DFT results

With LDA, we obtain for Zr2S3Se [P3m1] (remark: doubtful: the gap is so narrow that the bands may be inverted) an electron effective mass m* of 0.48 mₑ. With GGA-PBE, we obtain for ScTaO4 [Cmmm] (remark: doubtful) an electron effective mass m* of 0.87 mₑ. Calculations on ordered Sn0.2Si0.8C [P3m1] with SCAN yield an electron effective mass m* of 0.34 mₑ. Calculations on ScSi2VO8 [I-4m2] with mBJ (remark: doubtful) yield an electron effective mass m* of 4.55 mₑ. Calculations on indium(III) fluoride (InF3) [Pm-3m] (on the lattice of ScF3) with GGA-PBE yield an electron effective mass m* of 0.43 mₑ. Calculations on ordered BaZr0.5Ti0.5O3 [P4/mmm] with GGA-PBE (remark: doubtful) yield an electron effective mass m* of 0.72 mₑ. Calculations on ordered AlP0.2As0.4Sb0.4 [Cm] (+2.4% uniaxial strain along [001], other dimensions held) with GGA-PBE (remark: doubtful) yield an electron effective mass m* of 0.37 mₑ. Calculations on ordered GeS0.25Te0.25Se0.5 [Pm] with rVV10 yield an electron effective mass m* of 0.24 mₑ. With GFN1-xTB (tight binding), we obtain for AlB5P6 [Cm] (+1.6% uniaxial strain along [100], other dimensions held) an electron effective mass m* of 0.15 mₑ. Calculations on CuCoTiO4 [Imma] with vdW-DF-C09 (remark: doubtful) yield an electron effective mass m* of 1.32 mₑ. With r²SCAN, we obtain for Pb2TiHfO6 [P4/mmm] (remark: doubtful) an electron effective mass m* of 0.80 mₑ. Calculations on cubic diamond (carbon) (-0.5% biaxial strain in the (001) plane) with PBEsol+D3 yield an electron effective mass m* of 0.39 mₑ. Experimentally, unstrained C (diamond, Fd-3m) has an electron mass of 0.386 m_e (single crystal, conductivity, time-resolved cyclotron resonance). Calculations on tetragonal potassium niobium oxide (-0.75% uniaxial strain along [110]) with WC yield an electron effective mass m* of 0.38 mₑ. Calculations on ordered MoS0.25Se1.75 [P3m1] (-0.5% biaxial strain in the (0001) plane) with GFN1-xTB (tight binding) (remark: doubtful: it relaxed to a cell whose proportions differ from the given one's by over 8%) yield an electron effective mass m* of 0.90 mₑ. Calculations on Ge4SSe3 [Pm] with r²SCAN yield an electron effective mass m* of 0.30 mₑ. With vdW-DF-cx, we obtain for Sc2Al2BN5 [R3m] an electron effective mass m* of 1.80 mₑ.